Computed values

antiperovskite CdCNi3 (Pm-3m)
functional: GGA-PBEsol
enthalpy of formation: -0.04 eV/atom

trigonal ordered Cd0.5Hg0.5Te (P3m1)
functional: GGA-PBE
enthalpy of formation: -0.30 eV/atom

cubic AlCoMnTa (F-43m)
functional: DFT-LDA
enthalpy of formation: -0.43 eV/atom

orthorhombic Ti2MgCaO6 (Imm2)
functional: GGA-PBE
enthalpy of formation: -2.97 eV/atom

In7AlP3Sb5 (P3m1)
functional: GGA-PBE
remark: doubtful: it includes the strain energy of another functional's geometry
enthalpy of formation: -0.12 eV/atom

hexagonal ordered W0.5Mo0.5S2 (P-6m2)
functional: GGA-PBE
remark: doubtful: it includes the strain energy of another functional's geometry
enthalpy of formation: -0.84 eV/atom

orthorhombic Ti2ZrBa3O9 (Cmm2)
functional: GGA-PBE
remark: doubtful: it includes the strain energy of another functional's geometry
enthalpy of formation: -3.15 eV/atom

NiAs-type nickel monoantimonide, P63/mmc before relaxation
functional: LAK
remark: doubtful: it includes the strain energy of another functional's geometry
enthalpy of formation: -0.14 eV/atom
experiment: formation enthalpy = -20 kcal/mol (298 K)

hexagonal NbWS2Te2 (P-6m2)
functional: DFT-LDA
remark: doubtful: it includes the strain energy of another functional's geometry
enthalpy of formation: -0.63 eV/atom

monoclinic Mg3CdSe2Te2 (Pm)
functional: GGA-PBEsol
enthalpy of formation: -0.85 eV/atom

Y2ZrO5 (C2/c)
functional: WC
remark: doubtful: it includes the strain energy of another functional's geometry
enthalpy of formation: -3.59 eV/atom

anatase-type zirconium(IV) oxide
functional: rSCAN
remark: doubtful: it includes the strain energy of another functional's geometry
enthalpy of formation: -3.77 eV/atom
experiment: ZrO2 (monoclinic, P21/c): formation enthalpy = -261.5 kcal/mol (298 K)

LiAlSe2 (Pna21)
functional: DFT-LDA
enthalpy of formation: -1.13 eV/atom

orthorhombic ZrHf3CP3 (Amm2)
functional: r²SCAN
remark: doubtful: it includes the strain energy of another functional's geometry
enthalpy of formation: -1.28 eV/atom

InGa2AlS6 (R3)
functional: GGA-PBE
remark: doubtful: it includes the strain energy of another functional's geometry
enthalpy of formation: -0.65 eV/atom

trigonal Cu3Se2Te (P3m1)
functional: GGA-PBE
remark: doubtful: it includes the strain energy of another functional's geometry
enthalpy of formation: -0.08 eV/atom